compound	symmetry	method	L*	CIE 1976 a* coordinate	yellowness (b*)	C* (CIELAB color)
Sc4Ni2Pd	R-3m	r2SCAN	71	5	1	5
Fe2Rh	#63	r2SCAN	79	0.00	0.00	0.00
Y8CN3S3	#166	r2SCAN	55	-5	10	11
AuSb2 (gold diantimonide)	#63	r2SCAN+rVV10	94	0.00	2	2